Simulation summary

At the optB88-vdW level, GaScB2N4 (space group I-4m2) (remark: doubtful: the gap is so narrow that the bands may be inverted) shows a hole eff. mass (directional harmonic avg.) of 0.592 m0.
At the LDA level, trigonal ordered In$_{0.125}$Ga$_{0.375}$Al$_{0.5}$N (space group P3m1, trigonal) shows a calculated lowest direct band-gap energy E$_{dir}$ of 1.464 eV.
According to HSEsol, tetragonal As$_{4}$HfPt$_{4}$Zr$_{2}$ (space group I-42m, tetragonal) has a calculated lowest direct band-gap energy E$_{dir}$ of 0.855 eV.
At the PBEsol level, Ge2SiC2 (space group Ima2) shows a formation energy of 0.58 eV atom⁻¹.
According to PBEsol, orthorhombic Ag$_{6}$Au$_{2}$Bi (space group Immm, orthorhombic) has a formation energy of 0.03 eV atom⁻¹.
According to r2SCAN, rhombohedral AlAs$_{3}$Ga$_{4}$N$_{2}$ (space group R3m, rhombohedral) (biaxial ε$_{∥}$ = +2%, (0001) plane) has a cell parameter a of 3.745 Å, a c lattice constant of 45.10 Å, a density ρ of 5.080 g/cc, an average nearest-neighbor distance of 2.182 Å, a shortest bond length from N to its first coordination sphere of 1.945 Å and a longest N bond length in the first coordination shell of 2.223 Å.
At the PBEsol level, hexagonal NpCl$_{3}$ (neptunium trichloride) (space group P6$_{3}$/m, hexagonal) (+1.5% strain applied along the [0001] axis) shows an energy at which optical absorption first reaches 10 per micrometre of 3.199 eV, a reflectance at 589 nm of 16.20 %, a n(589 nm) of 2.347, an extinction coefficient k at 589 nm of 0.016, a n(193 nm) of 2.713 and an extinction coefficient k at 193 nm of 0.704.
According to r2SCAN, Fe5Pt4Co (space group Pmmm) has an average DOS within approximately ±0.2 eV of the Fermi level of 0.723 states/eV per atom, a spin polarization around the Fermi energy of -58.83 % and a maximum spin magnetic moment on a single atom of 3.187 μB.
According to PET-OMAD-S (machine-learned potential), tetragonal AgHfTa (space group P4/nmm, tetragonal) has a shear modulus (VRH average) of 51.18 GPa, a modulus of elasticity (Hill average) of 136.2 GPa, a C$_{11}$ of 170.7 GPa, a C$_{12}$ of 119.0 GPa, a C$_{13}$ of 110.2 GPa and a C$_{33}$ of 188.4 GPa.
At the HSE12 level, tetragonal In (indium) (space group I4/mmm, tetragonal) (+1% strain applied along the [001] axis) shows an average DOS within approximately ±0.2 eV of the Fermi level of 0.347 states/eV per atom and an avg. Fermi velocity v$_{F}$ of 18.90 10⁵ m/s.
At the PBEsol level, tetragonal Al$_{2}$B$_{2}$Os (space group P4/mbm, tetragonal) (in the FeAl$_{2}$B$_{2}$ lattice) shows a C$_{33}$ of 502.7 GPa, a C$_{44}$ of 118.2 GPa, a Hill-averaged Poisson ratio of 0.279, a polycrystalline P-wave velocity of 7.846 km/s, a v$_{t}$ (polycrystal) of 4.347 km/s and a Debye characteristic temperature from elastic data of 682.0 K.
At the r2SCAN0 level, PtBaO₃ (space group Cmcm, orthorhombic) shows a calculated E$_{g}$ of 3.36 eV.
According to Stillinger-Weber (force field), Cd5Hg2STe6 (space group Cm) (-2.4% biaxial strain in the (001) plane) has an average volume per atom of 31.6 Å3/atom.
At the CHGNet 0.3.0 (machine-learned potential) level, hexagonal VGe$_{2}$ (vanadium digermanide) (space group P6$_{2}$22, hexagonal) shows an average volume per atom of 15.0 Å3/atom.
At the LDA level, V2RhCo (space group P4/mmm) shows an average DOS within approximately ±0.2 eV of the Fermi level of 1.169 states/eV per atom and an avg. Fermi velocity v$_{F}$ of 3.137 10⁵ m/s.
According to HSE06, tetragonal Rh$_{2}$TaV$_{5}$ (space group P-4m2, tetragonal) (biaxial ε$_{∥}$ = -1%, (001) plane) (remark: doubtful: the average over energy may be far from the value at the Fermi level itself, and can even change the other way) has an average DOS within approximately ±0.2 eV of the Fermi level of 0.303 states/eV per atom.